Computed values

Task: estimate the r2SCAN+rVV10 result for Nb0.78La0.22O2.28 glass (remark: a learned potential made the glass).
Answer: Cahill-Pohl minimum thermal conductivity at 300 K 0.85 W/(m K), Cahill-Pohl minimum thermal conductivity at high temperature 0.93 W/(m K), longitudinal speed of sound 4.81 km/s and transverse speed of sound 2.52 km/s